| formula | space group | case | theory | remark | result |
|---|---|---|---|---|---|
| CuZrF₆ | P-1, #2 | - | r²SCAN | - | maximum spin magnetic moment on a single atom 0.813 Bohr magnetons |
| V₃Se₄ | P-1, #2 | uniaxially strained by +2.25% along [100], zero transverse strain | PBEsol | - | electronic density of states near the Fermi level (within about 0.4 eV) 0.629 states/eV per atom; maximum spin magnetic moment on a single atom 1.633 Bohr magnetons; strain energy Es 4.234 meV per atom; stress along the uniaxial loading direction (positive for tension) 3.427 GPa |
| FePd3Ni2 | Cmmm | - | SevenNet-0 (machine-learned potential) | without LO-TO splitting | maximum zone-center phonon frequency (no LO-TO splitting) 195 cm^-1 |
| Ti₈Co | I4/mmm, #139 | under 12 GPa pressure | r²SCAN | - | electronic density of states near the Fermi level (within about 0.2 eV) 1.469 states/eV per atom |
| Rh₂Pt₄In₇Sn | Pm, #6 | - | HSE06 | - | V/N 20.7 Å3/atom |
| Ge₂H₆O₂Se | Cmcm, #63 | - | r2SCAN+D3(BJ) | - | V/N 13.7 Å3/atom |
| Sb3S3O | P63/m | - | LDA | - | formation enthalpy -0.54 eV atom⁻¹ |
| Zn₂GeSiN₄ | I-4, #82 | - | PBEsol | doubtful | harmonic average of the effective mass of holes over crystal directions 0.683 m0 |